DFT results

## alpha-quartz SiO2, Zr_Si-O_i complex, ground-state structure at each charge state q
r2SCAN results
remark: not checked against measurements
lowest eigenvalue of the elastic dipole tensor in charge state 0 (positive for lattice expansion): 3.2 eV
intermediate eigenvalue of the elastic dipole tensor in charge state 0 (positive for lattice expansion): 8.7 eV
largest principal value of the elastic dipole tensor in charge state 0 (positive for lattice expansion): 10.9 eV

## diamond (C), As_C-C_i complex, charge +2, spin 1/2, about Cs symmetry, nucleus: C with 4 C at 1.35 to 1.55 Å, 2.3 Å from the atom with the most spin
HSE06 results
¹³C hyperfine A-tensor eigenvalue closest to zero: 30.6 MHz
¹³C hyperfine tensor eigenvalue with the second-largest absolute value: 31.1 MHz
¹³C hyperfine tensor eigenvalue with the largest absolute value: 41.6 MHz
core-polarization contribution to the ¹³C isotropic hyperfine coupling constant: -2.62 MHz

## unfunctionalized (0001) face of hexagonal La2O3, surface O atom (bonded to 4 La; 1.0 Å below the adsorbate-free surface's top heavy atom) beside reacted SiH2Cl2 (split into ClH2Si (on La and O) and Cl (on La)), surface coverage 0.83 nm⁻²
r2SCAN on r2SCAN+rVV10 geometries results
remark: other products may be lower; a little less sure, as it converged slowly
QTAIM charge of O in the presence of the core hole, including the hole's charge: -0.85 e

## the reaction 6 HfN(s) + N2H4(g) → 2 Hf3N4(s) + 2 H2(g)
RPBE//rev-vdW-DF2 results
remark: not checked against measurements
ΔE_rxn (electronic): -1.13 eV
reaction Gibbs energy at 200 °C with all gaseous species at partial pressures of 1 bar: -1.86 eV
reaction Gibbs energy at 300 °C with all gaseous species at partial pressures of 1 bar: -1.92 eV
reaction Gibbs energy at 400 °C with all gaseous species at partial pressures of 1 bar: -1.98 eV